DFT results

compound, symmetry, case, functional, remark, substitution energy E_sub [eV]
BaLa2FeS5, I4/mcm, "Sb substituting for Fe, 1 in 4", optB88-vdW, doubtful: it includes the strain energy of another functional's geometry, 2.8
RbCu₄Se₃, P4/mmm, "zinc incorporated on the copper sublattice, 1-in-16 replacement", r²SCAN, -, -0.7